Calculated properties

transition-state theory on optB88-vdW//r2SCAN+rVV10 run on bare TiN(100), reaction [C4H9S]* + InCp → C5H5* + [C4H9S]In (InCp = (cyclopentadienyl)indium) at a full inhibitor layer of butanethiol (bound by BuSH → C4H9S* + ½ H2; 5.6 per nm²), 1.78 nm² cell, gas at 10 Pa (remark: not checked against measurements; from a constrained structure, not a true saddle; the reference layer relaxed to a lower form; with estimated vibrations) finished: kB T² d ln k/dT for the reaction from the adsorbed state at 250 °C = 3.70 eV, log10 of the forward rate constant from the adsorbed state (s⁻¹) at 250 °C = -23.2, log10 γ (γ = reaction probability per collision) at 250 °C = -37.0
r2SCAN+rVV10 run on clean Ru(0001), reaction Ru(tmm)(CO)3 → Ru(tmm)(CO)2* + CO* (Ru(tmm)(CO)3 = tricarbonyl(trimethylenemethane)ruthenium) at a full inhibitor layer of 1-hexene (bound by BuCHCH2 → C6H11* + ½ H2; 4.4 per nm²), 1.57 nm² supercell (remark: an unconfirmed saddle; the inhibitors move aside, over an unknown barrier) finished: Bader net atomic charge of the reacting C at the saddle point = 0.54 e
transition-state theory on r2SCAN+rVV10 run on CpCo(CO)2-exposed amorphous SiO2 (4.1 OH·nm⁻²) carrying O-Co(CO)2* from reaction with O-H*, with CpH released, reaction Co(CO)2* + H2 → CoH(CO)2* + H* (with that H on an atom that held the fragment), 1.45 nm² supercell, gas pressure 10 Pa (remark: not checked against measurements; a higher saddle may lie on the way; a lower path may exist; one patch of a glass that a learned potential made; other bonds change too; the precursor's own reaction is doubtful; the slab has a lower form; with estimated vibrations) finished: lg(A/s⁻¹) for the forward reaction of the adsorbed reactant, T = 250 °C = 10.8, log10 of the forward rate constant from the adsorbed state (s⁻¹) at 250 °C = 4.0
r2SCAN+rVV10 run on a-HfO2 with 6.7 F/nm², reaction Ru(tmm)(CO)3 → Ru(tmm)(CO)2* + CO (Ru(tmm)(CO)3 = tricarbonyl(trimethylenemethane)ruthenium) at a full inhibitor layer of aniline (bound by aniline → aniline*; 3.3 per nm²), 1.19 nm² supercell (remark: not checked against measurements; one patch of a glass that a learned potential made; the slab has a lower form) finished: reaction energy to the adsorbed products, relative to the separated reactants = 1.34 eV, reaction energy from the separated reactants to the separated products = 1.50 eV
r2SCAN+rVV10 run on bare W(110), dimethylbis(methylcyclopentadienyl)hafnium adsorbed on a full inhibitor layer of acetic acid (bound by AcOH → C2H3O2* + ½ H2; 7.4 per nm²), 1.48 nm² cell finished: minimum distance between hydrogen atoms of the molecule and hydrogen atoms of the inhibitors = 2.20 Å, z(Hf, precursor) − z(top heavy atom, undisturbed layer) = 4.5 Å, net molecular charge in the adsorbed state (Bader partitioning) = 0.01 e
rev-vdW-DF2//r2SCAN+rVV10 run on clean Cu(111), HfCl4 adsorbed on a full inhibitor layer of imidazole (bound by imidazole → C3H3N2* + ½ H2; 6.1 per nm²), less one molecule per cell,, 1.48 nm² supercell (remark: not checked against measurements) finished: adsorption energy of the intact molecule, negative when bound = -0.71 eV
r2SCAN+rVV10 run on clean Mo(110), reaction MoOF4 → MoF4* + O* at a full inhibitor layer of acetic acid (bound by AcOH → C2H3O* + O* + ½ H2; 3.9 per nm²), 1.54 nm² supercell (remark: not checked against measurements) finished: reaction energy to the adsorbed products, relative to the separated reactants = -1.82 eV
optB88-vdW//r2SCAN+rVV10 run on clean NiAl (110) facet, reaction Ru(EtCp)2 → C14H17Ru* + H* (by C-H scission; Ru(EtCp)2 = bis(ethylcyclopentadienyl)ruthenium), 0.92 nm² supercell (remark: r2SCAN+rVV10 missed its lab check on barriers; crowded by its periodic images) finished: activation barrier relative to the adsorbed state = 1.04 eV, TS energy relative to separated reactants = -0.05 eV
rev-vdW-DF2//r2SCAN+rVV10 run on a-MoO3 surface (4.1 OH nm⁻²) representing the native oxide of molybdenum, tetrakis(dimethylamido)hafnium adsorbed on a full inhibitor layer of butylphosphonic acid (bound by BuPO3H2 + OH* → PC4H10O3* + H2O; 3.4 per nm²), 1.46 nm² supercell (remark: not checked against measurements; includes a rearrangement of the surface; its electronic state is in doubt; one patch of a glass that a learned potential made) finished: adsorption energy of the intact molecule, negative when bound = -1.02 eV